[LAK on r²SCAN geometries] amorphous In-Zn mixed oxide with a molar In-to-Zn ratio of 5:1, O atom (bonded to 3 In; to 4 In without the defect; 3.98 Å from the defect) at interstitial H (charge -1; as a hydroxyl; nearest metals In at 2.6 Å, In at 2.7 Å, In at 2.7 Å, In at 3.0 Å and In at 3.1 Å) (remark: such values missed their lab check; a learned potential made the glass; it may ionize in a larger cell; metals trap two of the electrons, and in HSE06 such forms are almost never as stable as charge +1; includes a lasting rearrangement of the glass): ¹⁷O QCC (C_Q) = -2.56 MHz
[DFT (r2SCAN)] amorphous In-Ga mixed oxide with a molar In-to-Ga ratio of 1:2, O atom (bonded to 3 Ga; 3.97 Å from the defect) at interstitial H (charge -1; as a hydroxyl; nearest metals Ga at 2.3 Å, Ga at 2.5 Å, Ga at 2.5 Å, Ga at 2.6 Å and In at 3.0 Å) (remark: such values missed their lab check; a learned potential made the glass; metals trap two of the electrons, and in HSE06 such forms are almost never as stable as charge +1; includes a lasting rearrangement of the glass): ¹⁷O QCC (C_Q) = 4.37 MHz, EFG asymmetry parameter η = 0.55
[r²SCAN with semicore states] amorphous In-Ga mixed oxide with a molar In-to-Ga ratio of 1:5, O atom (bonded to 3 Ga at 1.86 to 1.88 Å), undefected host, quenched structure no. 8 (remark: such values missed their lab check; a learned potential made the glass): ¹⁷O QCC (C_Q) = 5.31 MHz
[DFT (r2SCAN)] a-In–Ga–Zn–O with cation ratio In:Ga:Zn = 1:4:1, O atom (bonded to 3 Ga; 2.90 Å from the defect) at an O vacancy (charge 0; the missing O was bonded to 3 Ga; nearest metals Ga at 1.5 Å, Ga at 1.7 Å, Ga at 2.5 Å, Ga at 3.3 Å and Ga at 3.5 Å) (remark: such values missed their lab check; a learned potential made the glass): ¹⁷O QCC (C_Q) = 4.45 MHz, EFG asymmetry parameter η = 0.24
[DFT (r2SCAN)] a-In–Ga–Zn–O with cation ratio In:Ga:Zn = 3:1:1, O atom (bonded to 3 In and 1 Zn; 2.82 Å from the defect) at an O vacancy (charge 0; the missing O was bonded to 2 In and 2 Zn; nearest metals In at 1.6 Å, In at 1.8 Å, Zn at 2.3 Å, Zn at 2.5 Å and Zn at 3.2 Å) (remark: such values missed their lab check; a learned potential made the glass; includes a lasting rearrangement of the glass): ¹⁷O QCC (C_Q) = -3.02 MHz, EFG asymmetry parameter η = 0.71
[r²SCAN with semicore states] amorphous In-Zn mixed oxide with a molar In-to-Zn ratio of 1:1, O atom (bonded to 1 In and 3 Zn at 1.92 to 2.14 Å), undefected host, quenched structure no. 7 (remark: such values missed their lab check; a learned potential made the glass): ¹⁷O QCC (C_Q) = 2.26 MHz
[LAK on r²SCAN geometries] amorphous Ga-Zn mixed oxide with a molar Ga-to-Zn ratio of 1:5, O atom (bonded to 4 Zn; 2.37 Å from the defect) at interstitial H (charge +1; as a hydroxyl; nearest metals Zn at 2.3 Å, Zn at 2.3 Å, Zn at 2.5 Å, Zn at 2.6 Å and Zn at 2.6 Å) (remark: such values missed their lab check; a learned potential made the glass): ¹⁷O QCC (C_Q) = 2.71 MHz
[r²SCAN with semicore states] amorphous In-Ga mixed oxide with a molar In-to-Ga ratio of 2:1, O atom (bonded to 3 In and 1 Ga at 1.97 to 2.31 Å), undefected host, quenched structure no. 5 (remark: such values missed their lab check; a learned potential made the glass): ¹⁷O QCC (C_Q) = 3.66 MHz
[DFT (r2SCAN)] amorphous InGaZnO4, O atom (bonded to 1 Ga and 2 Zn; 2.70 Å from the defect) at interstitial H (charge +1; as a hydroxyl; nearest metals Ga at 2.6 Å, In at 2.7 Å, In at 2.7 Å, Ga at 3.0 Å and Zn at 3.4 Å) (remark: such values missed their lab check; a learned potential made the glass; includes a lasting rearrangement of the glass): ¹⁷O QCC (C_Q) = 6.25 MHz, EFG asymmetry parameter η = 0.22
[LAK on r²SCAN geometries] a-In–Ga–Zn–O with cation ratio In:Ga:Zn = 1:3:6, O atom (neighbours Ga at 1.92 Å (which has 4 O), Ga at 2.00 Å (4 O), Zn at 2.06 Å (4 O), Zn at 2.26 Å (4 O); 2.39 Å from the defect) at an O vacancy (charge +2; the missing O was bonded to 1 Ga and 3 Zn; nearest metals Ga at 2.0 Å, Zn at 2.1 Å, Zn at 2.7 Å, Zn at 2.8 Å and Ga at 3.4 Å) (remark: such values missed their lab check; a learned potential made the glass; the sign means little, as η is near 1): ¹⁷O QCC (C_Q) = -2.31 MHz, EFG asymmetry parameter η = 0.97
[LAK on r²SCAN geometries] a-In–Ga–Zn–O with cation ratio In:Ga:Zn = 5:1:6, O atom (bonded to 1 In and 3 Zn; 2.94 Å from the defect) at an O vacancy holding one H (charge +1; as H on metal; the missing O was bonded to 2 In and 2 Zn; nearest metals In at 1.8 Å, In at 2.1 Å, Zn at 2.4 Å, Zn at 2.7 Å and Zn at 2.9 Å) (remark: such values missed their lab check; a learned potential made the glass; includes a lasting rearrangement of the glass): ¹⁷O QCC (C_Q) = -1.74 MHz
[HSE06 on r²SCAN geometries] amorphous In-Zn oxide (In:Zn = 1:2), O atom (bonded to 1 In and 3 Zn; 3.17 Å from the defect) at an O vacancy holding one H (charge +1; as H on metal; the missing O was bonded to 2 In and 1 Zn; nearest metals Zn at 1.8 Å, In at 2.0 Å, In at 2.3 Å, In at 3.2 Å and Zn at 3.5 Å) (remark: such values missed their lab check; a learned potential made the glass): ¹⁷O QCC (C_Q) = 3.00 MHz